Calculated properties

| compound | system | functional | remark | electronic energy of the quartet relative to the sextet [eV] |
|---|---|---|---|---|
| gaseous MnCp(CO)(SMe2)⁺ | sextet, cation of: carbonyl(cyclopentadienyl)(dimethyl sulfide)manganese | PBE0-D3(BJ)//ωB97X-D3(BJ) | a ground state's spin is unsure | 0.09 |